Calculated properties

At the r²SCAN and HSE06 level, CuMgZnF6 (P42nm) shows a frequency of the highest polar LO mode of 587 1/cm.
At the r²SCAN and HSE06 level, Ag2PdCr2S6 (C2/m) shows a frequency of the highest polar LO mode of 395 1/cm.
At the r2SCAN level, B2AsP (I-42d) shows a frequency of the highest polar LO mode of 793 1/cm.
According to r²SCAN and r²SCAN+rVV10, Tl2Nb3Br9 (C2/m) has a frequency of the highest polar LO mode of 266 1/cm.
At the r²SCAN+U level, La2MgNiO6 (R-3) shows a frequency of the highest polar LO mode of 699 1/cm.
At the r2SCAN level, Na2MgSi5O12 pyroxene shows a frequency of the highest polar LO mode of 1193 1/cm.
According to r²SCAN and r²SCAN+rVV10, Ba2LaGaSe5 (P-1) has a frequency of the highest polar LO mode of 280 1/cm.
According to r2SCAN, CeHf3O8 (P1) has a frequency of the highest polar LO mode of 751 1/cm.